Crystal & Space group & Method & Result \\
\hline
HgCdSe2 & R3m & r2SCAN+rVV10 & field gradient Vzz (Hg) -0.48 ×10²¹ V/m²; field gradient's asymmetry (Hg) 0.00; quadrupole coupling size (Hg) 4.46 MHz; highest NQR line (Hg) 2.23 MHz \\
Pb2HgO2(SO4) & P-1 & r2SCAN+rVV10 & field gradient Vzz (Hg) -65.1 ×10²¹ V/m²; field gradient's asymmetry (Hg) 0.09; quadrupole coupling size (Hg) 609 MHz; highest NQR line (Hg) 305 MHz \\
PtBeSi & Pnma & r2SCAN & field gradient Vzz (Pt) 11.1 ×10²¹ V/m²; field gradient's asymmetry (Pt) 1 \\
Zr2AuZn2 & C2/m & r2SCAN & field gradient Vzz (Au) 29.5 ×10²¹ V/m²; field gradient's asymmetry (Au) 0.12; quadrupole coupling size (Au) 390 MHz; highest NQR line (Au) 196 MHz \\
Ca8Ir2Au & Cm & r2SCAN & field gradient Vzz (Ir) -10.5 ×10²¹ V/m²; field gradient's asymmetry (Ir) 0.12; quadrupole coupling size (Ir) 207 MHz; highest NQR line (Ir) 104 MHz; field gradient Vzz (Au) 10.4 ×10²¹ V/m²; field gradient's asymmetry (Au) 0.98 \\
Sr6ZnIr2O12 & C2/m & r2SCAN & field gradient Vzz (Ir) 19.5 ×10²¹ V/m²; field gradient's asymmetry (Ir) 0.41 \\
Hf2ZrIr2CuAl3 & Amm2 & r2SCAN & field gradient Vzz (Ir) 42.7 ×10²¹ V/m²; field gradient's asymmetry (Ir) 0.03; quadrupole coupling size (Ir) 843 MHz; highest NQR line (Ir) 422 MHz \\
Sr2AuN & R3m & r2SCAN & field gradient Vzz (Au) 7.00 ×10²¹ V/m²; field gradient's asymmetry (Au) 0.00; quadrupole coupling size (Au) 92.6 MHz; highest NQR line (Au) 46.3 MHz \\